We ran r2SCAN+rVV10 on monoclinic NiSbTe₃ (C2/m, no. 12) and found that its colour CIELAB (L*) is 80, its colour CIELAB (a*) is 0.00, its colour CIELAB (b*) is 0.00 and its colour CIELAB (C*) is 0.00. We ran r2SCAN+rVV10 on monoclinic Na₂PrHoSe₄ (P2/m, no. 10) and found that its electron density of states mass is 0.90 m_e, its effective density of conduction states at 300 K is 2.1e+19 per cm³, its distance to the next conduction band is 0.06 eV, its hole mass is 0.97 m_e, its hole density of states mass is 1.7 m_e and its effective density of valence states at 300 K is 5.7e+19 per cm³. We ran r2SCAN shifted to the HSE06 gap on scheelite-type rubidium pertechnetate and found that its onset of direct absorption at 1 per μm is 5.04 eV, its calculated onset above band gap is 0.11 eV, its onset of direct absorption at 10 per μm is 5.10 eV, its direct absorption at 589 nm is 0.00 per μm and its efficiency of an ideal solar cell 0.5 μm thick by direct absorption is 0.0 %. When tetragonal TiTaPd₄ (P4/mmm, no. 123) is calculated with r2SCAN, the nearest neighbours (Ta–Pd) is 2.71 Å and the nearest neighbours (Ti–Pd) is 2.71 Å. When cubic Fr₂TlYF₆ (Fm3̄m, no. 225) is calculated with r2SCAN, the formation energy is -3.3 eV/atom. We ran r2SCAN on Au2GaSn (Pmmn) and found that its reflectance (450 nm) is 74 %, its reflectance (550 nm) is 79 %, its reflectance (633 nm) is 78 % and its reflectance (650 nm) is 77 %. We ran r2SCAN on tetragonal Ag₄OF₂ (I4/mmm, no. 139) and found that its formation energy is -0.7 eV/atom. When orthorhombic Lu₃GaSe₂ (Immm, no. 71) is calculated with r2SCAN, the states at the Fermi level per eV per atom of its element (Lu 5d) is 0.24, the states at the Fermi level per eV per atom of its element (Lu 4f) is 0.001, the states at the Fermi level per eV per atom of its element (Ga 4s) is 0.003, the states at the Fermi level per eV per atom of its element (Ga 4p) is 0.22 and the states at the Fermi level per eV per atom of its element (Se 4p) is 0.030. We ran r2SCAN+rVV10 on tetragonal Ag₂MgSbSe₄ (I4̄, no. 82) and found that its volume is 28 Å³/atom. When orthorhombic Sr₃Ag₄Sn₄ (Immm, no. 71) is calculated with r2SCAN, the wavelength (dip in reflectance) is 620 nm and the reflectance (dip in reflectance) is 38 %. When trigonal KCaYBr₆ (P3̄1c, no. 163) is calculated with r2SCAN+rVV10, the distance to the next valence band is 0.00 eV. When Y2Ir5Ga4 (Fmmm) is calculated with r2SCAN, the nearest neighbours (Ir–Ga) is 2.43 Å and the nearest neighbours (Y–Ga) is 3.18 Å.